Simulation summary

Within GGA-PBE, hexagonal HfN [#194] (+1.6% uniaxial strain along [0001], other dimensions held) (remark: doubtful) is found to have a mean magnitude of the group velocity on the Fermi surface of 6.391 10⁵ m/s.